| compound | space group | theory | Fermi-level DOS projected onto Sr 4d orbitals (per eV per Sr atom) | Fermi-level DOS projected onto Bi 6s orbitals (per eV per Bi atom) | Fermi-level DOS projected onto Bi 6p orbitals (per eV per Bi atom) | Fermi-level DOS projected onto O 2p orbitals (per eV per O atom) | Fermi-level DOS projected onto N 2p orbitals (per eV per N atom) |
|---|---|---|---|---|---|---|---|
| Sr6Bi2ON | Fm-3m, No. 225 | r2SCAN+rVV10 | 0.30 | 0.043 | 0.044 | 0.005 | 0.006 |